First-principles data

Compound  Space group  Functional  Saturation magnetization [T]
NH$_4$V(NH$_3$)O(PO$_4$)  #4  r²SCAN+U+rVV10  0.086